Simulation summary

Ti at the Σ11 (332) symmetric tilt boundary about [1-10] in fcc Al, 0.89 solute atoms per nm² / RPBE (remark: the same calculation in r2SCAN missed its lab check) / solute segregation energy from its most stable site in bulk Al to the most favourable segregation site (negative for exothermic segregation): -0.05 eV